Computed values

When H2_ad on the Si termination of tetragonal WSi2(112) already bearing N adatoms at an areal density of 9.6 nm⁻² (lateral cell area: 1.24 nm²) is calculated with rev-vdW-DF2 (remark: the surface itself rearranges; the layer rearranges into a lower form than its reference; may include a further rebuilding of the surface), the hydrogen–hydrogen bond length in the adsorbate is 0.75 Å.